Simulation summary

[PBEsol on r2SCAN geometries] titanium carbide TiC (#225), Ni diffusion via vacancies, substitutional on the C site, paired with a C vacancy, chemical potentials limited by the elemental phases or spontaneous vacancy formation, competing compounds neglected (remark: the same calculation in r2SCAN missed its lab check; diffusion in real samples may be far faster): diffusion activation energy at the equilibrium vacancy concentration under Ti-rich conditions = 2.08 eV, diffusion activation energy at the equilibrium vacancy concentration under C-rich conditions = 2.75 eV
[r²SCAN] fluorine substituting for oxygen in amorphous indium gallium oxide with In:Ga = 1:1, total charge +1, fluoride configuration, F forming a 1.87 Å bond to Ga and a 2.14 Å bond to In (remark: a learned potential made the glass): ω_max of the defect (harmonic, host fixed) = 498 cm^-1, atoms-in-molecules (AIM) charge on that fluorine atom = -0.79 e
[r2SCAN+rVV10] α-cristobalite SiO2(101) surface with a single-silanol density of 4.9 nm⁻², reaction O-ZrCl3* + H2O + H2O → O-ZrCl2(OH)* + HCl + H2O (co-reactant's ligand exchange; following O-H* + ZrCl4 → O-ZrCl3* + HCl; the grafted Zr is bonded to one O and one OH of the surface), in-plane supercell area 1.63 nm²: lower-bound estimate of the transition structure's imaginary frequency = 43 cm^-1
[rev-vdW-DF2] ring-opening reaction of cyclo[CCH(O)CCHCHCH]* to adsorbed CCHCHCHCCHO over Mo(111) (remark: this method missed its lab check): forward activation barrier from the adsorbed reactant = 0.88 eV
[r2SCAN on r2SCAN+rVV10 geometries] distorted cubic TaN(100) without adsorbates, surface Ta atom (bonded to 5 N, and to F of the adsorbate; 0.5 Å below the adsorbate-free surface's top heavy atom) beside reacted HF (split into F (on Ta) and H (on Ta)), adsorbed at a surface density of 0.65 × 10¹⁴ per cm² (remark: the thin slab distorts; the surface is metastable, as it has a lower form; other products may be lower): Bader charge on Ta in the ground state = 2.17 e, Bader charge on Ta in the core-hole state, including the charge of the hole = 1.69 e
[r2SCAN + Landauer transport] Σ29 (730)[001] symmetric tilt grain boundary in fcc Cu (remark: this method missed its lab check): resistance-area product = 0.150 fΩ m², average probability of electron reflection = 14.7 %, G/A (Landauer) = 0.9830 ×10¹⁵ S/m²
[r2SCAN on r2SCAN+rVV10 geometries] bare Si(100), with buckled dimers (p(2×2)), Ti atom (in Br3Ti; bonded to 3 Br, and to 4 Si of the surface) of reacted TiBr4 (split into Br3Ti (on Si) and Br (on Si)), coverage 0.85 per nm² (remark: other products may be lower): Bader charge on Ti in the ground state = 1.57 e
[r2SCAN on r2SCAN+rVV10 geometries] potassium substituted for lead at the head-to-tail 90° (101) domain boundary in tetragonal PbTiO3, DW area 89 Å² per defect, defect charge state -1, frac. coords. (0, 0, 0) in the nonpolar parent cell (remark: not checked against measurements; the periodic cell distorts the wall's potential step; uncorrected for its images' field, which can attract the wall; a lower bound): largest overall uphill energy for the domain wall to get past the defect, easier of the two directions = 0.131 eV, highest overall energy barrier for domain-wall motion past the defect in the harder direction = 0.188 eV
[r2SCAN+rVV10] CO2 on unpassivated MgO(100), adsorbed without dissociation, 0.71/nm²: Bader net charge on the adsorbed molecule or its fragments = -0.42 e, vacuum energy level shift on adsorption = 0.79 eV
[HSE06 on r2SCAN geometries] amorphous InGaZnO4 of low density (4.75 g/cm³), O atom (bonded to 2 In and 2 Zn; 3.84 Å from the defect) at an O vacancy (charge 0; the missing O was bonded to 2 In, 1 Ga and 1 Zn; nearest metals Zn at 1.8 Å, Ga at 1.9 Å, In at 2.6 Å, In at 2.6 Å and Ga at 3.3 Å) (remark: such values missed their lab check; a learned potential made the glass): nuclear quadrupole coupling constant C_Q of ¹⁷O = 2.56 MHz
[RPBE//r2SCAN+rVV10] Ni(111) slab, initially bare, with Cl surface coverage of 4.8 atoms per square nanometre, removal of one surface atom as NiCl2(g), 0.62 nm² slab cell (remark: not checked against measurements; an upper bound; its electronic state is in doubt): removal energy at the easiest site found, with any ligands taken from the surface = 3.34 eV
[DD-RSH-CAM] rutile TiO2, point defect Si_i (remark: a lower state may be missing; this method missed its lab check on levels): full width at half maximum of the emission band at 300 K for hole capture at charge +3 = 0.80 eV
[transition-state theory with Eckart tunneling on r2SCAN-D4//ωB97X-D3(BJ)] gas-phase ligand exchange Ru(EtCp)2 + AlCl3 → Ru(EtCp)Cl + Al(EtCp)Cl2 (remark: not checked against measurements; in ωB97M-V at 300 °C it's limited by the products' separation, so only an upper bound): log10(k∞/cm³ molecule⁻¹ s⁻¹) at 100 °C = -39.2, log10(k∞/cm³ molecule⁻¹ s⁻¹) at 200 °C = -32.4, log10(k∞/cm³ molecule⁻¹ s⁻¹) at 300 °C = -28.0, log10(k∞/cm³ molecule⁻¹ s⁻¹) at 400 °C = -24.9
[r2SCAN on HSE06 geometries] aluminum nitride AlN, point defect Ge_N, charge 0, spin 1/2, about C1 symmetry, nucleus: Al with 3 N at 1.85 to 1.89 Å and 1 Ge at 2.27 Å, 2.27 Å from the atom with the most spin: ²⁷Al nuclear quadrupole coupling constant (NQCC) = 4.85 MHz, net unpaired spin inside the atomic Voronoi polyhedron = 0.092 electrons
[r²SCAN] gallium nitride GaN, nearest-neighbor V_N–S_N pair, at the energy minimum of the migration path (remark: the pair may not be bound; a rival form or path lies close; not checked against measurements): relaxation volume for q = +2, EF at the VBM = 12.6 Å^3, relaxation volume (charge state +2, electron reservoir at the CBM) = 24.0 Å^3
[r2SCAN with semicore states] amorphous In-Ga-Zn-O (In:Ga:Zn = 4:2:3), In atom (bonded to 5 O at 2.10 to 2.30 Å), melt-quench model no. 6, without defects (remark: such values missed their lab check, which had only other elements; a learned potential made the glass): C_Q(¹¹⁵In) = 243 MHz
[r2SCAN+rVV10 + harmonic transition-state theory on rescaled r2SCAN geometries and vibrations] rhodium silicide RhSi (#62), diffusion of interstitial N, fastest direction: [010] (remark: not checked against measurements): base-10 logarithm of the diffusivity D (m²/s) at 100 °C = -18.4, base-10 logarithm of the diffusivity D (m²/s) at 400 °C = -13.0, base-10 logarithm of the diffusivity D (m²/s) at 800 °C = -10.5, diffusion activation energy Q (from the slope of the Arrhenius plot at 400 °C) = 0.89 eV, base-10 logarithm of the Arrhenius prefactor for diffusion in m²/s at 400 °C = -6.4
[HSE06 ΔSCF on r2SCAN+rVV10 geometries] amorphous Si3N4 (NH2: 4.3 nm⁻², NH: 4.3 nm⁻²), N atom (in C6H18HfN3; bonded to 2 C and Hf, and to Si of the surface) of the adsorbed product of the step N-H* + Hf(NMe2)4 → N-Hf(NMe2)3* + HNMe2, adsorbed at a surface density of 0.86 × 10¹⁴ per cm² (remark: its lab check passed, but had no case like this; one small patch, and a learned potential made the glass; the surface is metastable, as it has a lower form; the product may have lower forms): N 1s binding energy (referenced to the vacuum level of the adsorbate-free surface, calibrated to one measured line) = 402.67 eV, EB(N 1s) − EB(substrate N 1s) = 1.60 eV
[r2SCAN+rVV10] bare NiSi(010), in the setting Pnma, whose b is the shortest axis, Cl atom (bonded to W, and to Si of the surface; one of 2 alike) of intact adsorbed WOCl4, coverage 0.89 per nm² (remark: the thin slab distorts; the surface is metastable, as it has a lower form; at best metastable, as a reacted form is lower): bond distance R(Cl–W) = 2.61 Å, chlorine–silicon bond distance to the surface = 2.22 Å, z coordinate relative to the highest non-hydrogen atom of the slab without adsorbate = 2.1 Å
[PBEsol + Landauer transport] fcc Cu(111) / one sheet of h-BN / fcc Cu(111) junction, listed from the bottom up, strained by up to 0.3%, close-packed rows parallel, the two leads twinned, taking the sheet's zigzag rows (remark: the same calculation in r2SCAN missed its lab check on sharp joins of pure metals; an idealized interface): resistance-area product = 9.24 fΩ m², average probability of electron reflection = 91.2 %, G/A (Landauer) = 0.09873 ×10¹⁵ S/m²
[LAK with a full core hole on r2SCAN geometries] amorphous In-Ga-Zn oxide (In:Ga:Zn = 2:1:1), O atom (neighbours Ga at 2.06 Å (which has 5 O), Zn at 2.09 Å (5 O), In at 2.11 Å (6 O), In at 2.23 Å (6 O)), defect-free, quenched sample 2, rearranged to a lower form, 1 eV broadening, energy scale calibrated to ZnO's measured peak (remark: not checked against measurements; a learned potential made the glass): cross section at the 1st of 3 maxima in the O K-edge NEXAFS spectrum = 0.92 Mb, O K-edge XANES peak height (absolute cross section, 2nd of 3 peaks) = 0.86 Mb, σ_peak (O K-edge XAS, peak 3 of 3) = 0.55 Mb
[PBEsol on r2SCAN geometries] single La atom inserted into an amorphous SiCN:H network with 39 at.% H, net charge +2, Fermi energy at midgap, cell average over ground-state sites (remark: not checked against measurements; the glass is a bond-switching model; the glass settled further in some cells): solution energy relative to bulk La = 1.20 eV, E_sol (ref. free La atom) = -3.55 eV
[PBE0-D3(BJ)//ωB97X-D3(BJ)] reaction HfFCl(g) → HfF(g) + Cl(g) (remark: not checked against measurements): bond dissociation energy (BDE) at 0 K = 5.04 eV
[PBEsol + Boltzmann transport with a constant mean free path] strontium zinc antimonide SrZnSb2 (#62), r2SCAN-relaxed structure, b < c < a (remark: the same calculation in r2SCAN missed its lab check; without dispersion, so weakly bound layers or chains may lie too far apart; its Fermi surface is small, so slight doping could change this greatly): ordinary low-field Hall coefficient RH for B ∥ a at 295 K (negative for electrons) = -234 ×10⁻¹⁰ m³/C, ordinary low-field Hall coefficient RH for B ∥ b at 295 K (negative for electrons) = 240 ×10⁻¹⁰ m³/C, weak-field ordinary Hall constant at 295 K for a c-axis field (positive if hole-like) = 58.4 ×10⁻¹⁰ m³/C, 295 K ordinary Hall coeff. (low field, avg. over directions, − for electrons, + for holes) = 21.4 ×10⁻¹⁰ m³/C
[HSE06 on r2SCAN geometries] amorphous In-Ga-Zn oxide (In:Ga:Zn = 1:3:6), Zn atom (neighbours O at 1.88, 1.90, 1.96 and 2.11 Å; nearest metal Zn at 2.89 Å; 4.42 Å from the defect) at interstitial H (charge 0; as H on metal; nearest metals Zn at 1.7 Å, Zn at 1.7 Å, Zn at 2.8 Å, Zn at 3.0 Å and Zn at 3.1 Å) (remark: a learned potential made the glass; the structure isn't a minimum in HSE06; the isotropic part lacks core polarization; this form is never the stable one in HSE06): ⁶⁷Zn isotropic hyperfine parameter A_iso = -38.6 MHz, ⁶⁷Zn hyperfine tensor eigenvalue closest to zero = -28.2 MHz, intermediate-magnitude principal value of the ⁶⁷Zn hyperfine tensor = -39.6 MHz, largest-magnitude ⁶⁷Zn A-tensor principal component = -48.1 MHz
[rev-vdW-DF2] Cr_Mo-V_S defect pair in a free-standing 2H-MoS2 monolayer (remark: its spin or shape changed in this method; not checked against measurements): formation energy when neutral (from bcc Cr, bcc Mo and α-S) = 3.51 eV
[rev-vdW-DF2] reaction 49/3 CuAl2(s) + Cu(hfac)(vtms)(g) → 2/3 Al2O3(s) + 3 Al4C3(s) + 2 AlF3(s) + 52/3 CuAl(s) + SiC(s) + 13/2 H2(g), hfac: hexafluoroacetylacetonate, vtms: vinyltrimethylsilane, SiC5H12 (remark: this method missed its lab check, putting depositions too far uphill): electronic energy of reaction = -26.06 eV, ΔrG at 200 °C, pi = 1 bar for every gas = -28.66 eV, ΔrG at 300 °C, pi = 1 bar for every gas = -28.89 eV, ΔrG at 400 °C, pi = 1 bar for every gas = -29.12 eV
[r2SCAN-D4//ωB97X-D3(BJ)] gas-phase dissociative electron attachment e⁻ + AlMe2(iBu) → AlMe(iBu) + CH3⁻ (remark: not checked against measurements): thermochemical threshold Eth(0 K) = 3.37 eV
[harmonic transition-state theory on rev-vdW-DF2] reaction Ti(CH3CH(CH3)O)(NH)* → Ti(CH3CH(CH3)O)N* + H* on N/Ti-terminated TiN(100) (remark: this method missed its lab check on barriers; the barrier may be too low, as DFT didn't follow the whole path): log10 of the forward rate coefficient in s⁻¹ at 200 °C = 2.7, log10 of the forward rate coefficient in s⁻¹ at 300 °C = 4.5, log10 of the forward rate coefficient in s⁻¹ at 400 °C = 5.8, lg(k_rev/s⁻¹) at 300 °C, site-normalised, unit coverages = 13.1
[r²SCAN] HfSiO4 (I41/amd), vacancy of Si, charge -4: Bader charge of one O atom 4.3 Å from the defect center = -1.49 e
[r2SCAN+rVV10] Hf(OEt)4 adsorbed on amorphous Al2O3 with 7.2 OH per nm², coverage 0.45 per nm², intact (remark: one small patch, and a learned potential made the glass; the surface is metastable, as it has a lower form; a bond of the surface opens): shortest bond from adsorbate Hf to surface O = 2.32 Å, shortest bond from adsorbate O to surface Al = 1.84 Å, largest adsorption-induced change in Hf-O bond length = 0.314 Å, largest adsorption-induced change in C-O bond length = 0.029 Å
[PBEsol on r2SCAN geometries] titanium silicide TiSi2 (#70), diffusion of interstitial Ga, c > b > a (remark: not checked against measurements): energy barrier for migration parallel to [100] = 0.46 eV, migration barrier in all three dimensions = 0.51 eV, formation energy of the highest transition state for Ga migration, referenced to bulk Ga = 3.34 eV, E_int − E_min, with E_int for the true interstitial and E_min for the lowest-energy form, on a host site = 0.16 eV, migration barrier for purely interstitial diffusion, without occupying a host lattice site = 0.35 eV